Calculated properties

## Bi3TaO7 in C2221, W substituting for Ta, 1 in 4
DFT-PBEsol results
remark: doubtful: differences from other cells or methods may come from unequal k-meshes, smearings or other settings
maximum spin magnetic moment on a single atom: 0.323 Bohr magnetons

## OsTe2 in Pnnm, (010) surface, 9.6 Å film
r2SCAN+rVV10 results
remark: doubtful: it includes the strain energy of another functional's geometry
surface energy: 1.38 J m⁻²

## monoclinic Sc₆InS₄ in P2₁/m, no. 11
DFT-r2SCAN results
cell parameter a: 3.689 Å
cell parameter along the b axis: 18.88 Å
cell parameter along the c axis: 6.420 Å

## tetragonal Hf₃Te₂ in I4/mmm, no. 139, Se dopant on a Te site (Se_Te), 1 in 10
rVV10 results
density of states within about 0.4 eV of the Fermi energy: 0.635 states/eV per atom

## trigonal Ba₃Fe₂ZnO₉ in P-3m1, no. 164, Sr dopant on a Ba site (Sr_Ba) (site 1 of 2), 1 in 6
OFR2 results
remark: doubtful: it includes the strain energy of another functional's geometry
ΔE_sub: -0.14 eV

## tetragonal ZrWO₄ in I4₁/amd, no. 141
DFT-r2SCAN results
cell parameter a: 4.969 Å
cell parameter along the c axis: 10.11 Å
ρ_calc: 9.021 g/cm^3
average distance from each atom to its closest neighbor: 2.142 Å
smallest interatomic separation: 2.130 Å

## trigonal HfZrO in P3m1, no. 156, (11-20)-oriented surface, 8.1 Å film
vdW-DF2 results
density of states within about 0.2 eV of the Fermi energy: 0.656 states/eV per atom

## orthorhombic Y₈RuIrSe₆ in Immm, no. 71
DFT-PBEsol results
density of states within about 0.4 eV of the Fermi energy: 0.575 states/eV per atom
excess enthalpy over a mechanical mixture of Cmmm Y₄IrSe₃ and Cmmm Y₄RuSe₃: 1.297 meV per atom